K2MgV2O7 (space group P4_2/mnm) by DFT (r2SCAN) => electric field gradient Vzz at Mg 0.82 ×10²¹ V/m², electric field gradient asymmetry η at the magnesium nucleus 0.00, Mg NQCC (absolute value) 3.93 MHz, highest zero-field quadrupole resonance frequency of the Mg nuclei 1.18 MHz, electric field gradient Vzz at V 3.50 ×10²¹ V/m², electric field gradient asymmetry η at the vanadium nucleus 0.41
C2H2N8O3Pb (space group C2/c) by r2SCAN+rVV10 => energy above the convex hull 492 meV/atom, energy of cohesion 4.46 eV/atom, crystal density 3.91 g cm⁻³, SOC-corrected formation energy -0.053 eV/atom
BaLaInS4 (space group P2_1/m) by r2SCAN+rVV10 => atomic volume 27 Å³/atom
Fe(OH)Br (space group C2/m) by r2SCAN+U+rVV10 shifted to the HSE06 gap => principal refractive index at 589 nm (axis inclined 16° to c) 1.95, principal refractive index at 589 nm (36° from a) 1.97, index of refraction along b at a wavelength of 589 nm 1.98